[PBE] PrSn (Pm-3m): volume = 30.2 Å³/atom
[r2SCAN] Cl4CrK2 (I4/mmm): volume = 27.1 Å³/atom